* the aqueous cleavage of the Si-C bond of Si(OH)3-CH2Cl (a cluster model of a low-k film, as made or after a plasma) by OH⁻, 3 further explicit waters, etchant at 1 mol/L, associative path: LC-ωPBE-D3(BJ)/SMD//B3LYP-D4 (remark: this method missed its lab check) G(reactant complex) − G(separated reactants) at 25 °C -7.2 kJ/mol, relative Gibbs energy of TS1 (Si-O bond forming and H transfer, 25 °C, separated reactants taken as zero) 52.2 kJ/mol, Gibbs free energy change for forming the intermediate adduct from the separated reactants at 25 °C 21.4 kJ/mol, ΔG‡(TS2) with respect to the separated reactants for Si–C scission with H transfer at 25 °C 100.7 kJ/mol, relative free energy of the product complex (PC) at 25 °C, with the sum of the isolated reactants set to zero -101.9 kJ/mol
* Si–O bond cleavage by H2O in the PSG cluster model SiF₃-OPO(OH)₂ in aqueous solution, pure water, 3 explicit water molecules added, via the associative pathway: PBE0-D3(BJ)/SMD//B3LYP-D4 (remark: this method missed its lab check) G(reactant complex) − G(separated reactants) at 25 °C -22.5 kJ/mol, Gibbs energy of activation Δ‡G for TS1 measured from the isolated reactants (formation of the Si-O bond, 25 °C) -5.5 kJ/mol, Gibbs energy change from the separated reactants to the first intermediate (adduct) at 25 °C -30.8 kJ/mol, TS2 free energy referenced to the free reactants (H-transfer step, T = 25 °C) -25.9 kJ/mol, G_rel of intermediate 2 (adduct, 25 °C, reference: reactants at infinite separation) -42.9 kJ/mol, ΔG(separated reactants → Si-O cleavage TS3) at 25 °C -22.1 kJ/mol
* hydrolytic cleavage of Si–H by liquid water in the SiH₂(GeH₃)–H cluster representing SiGe, microsolvated by 3 additional waters, in pure water, direct adduct-free channel: DLPNO-CCSD(T)/CBS//B3LYP-D4 plus ωB97M-V/SMD solvation (remark: this method missed its lab check) G(reactant complex) − G(separated reactants) at 25 °C 24.8 kJ/mol, Gibbs energy of activation Δ‡G from separated reactants (silicon–oxygen bond formation, silicon–hydrogen bond cleavage and 4 hydrogen transfers, T = 25 °C) 145.2 kJ/mol, relative free energy of the product complex (PC) at 25 °C, with the sum of the isolated reactants set to zero -32.6 kJ/mol
* OH⁻-induced splitting of GeH(OH)₂-SiH₃ (SiGe model cluster) at its Ge–Si bond under aqueous conditions, 3 added explicit waters, c(etchant) = 1 mol/L, along the associative path: ωB97M-V/SMD//B3LYP-D4 (remark: this method missed its lab check) G(reactant complex) − G(separated reactants) at 25 °C 17.6 kJ/mol, relative Gibbs energy of TS1 (Ge-O bond forming and H transfer, 25 °C, separated reactants taken as zero) 32.0 kJ/mol, Gibbs energy change from the separated reactants to the first intermediate (adduct) at 25 °C 22.9 kJ/mol, Gibbs energy of the Ge–Si cleavage transition state (TS2) at 25 °C measured from the reactants at infinite separation 79.2 kJ/mol, Gibbs free energy of the second intermediate (bond cleaved, new group on the central atom) relative to the separated reactants at 25 °C 67.6 kJ/mol, ΔG(TS3, H transfer) vs. separated reactants at 25 °C 78.7 kJ/mol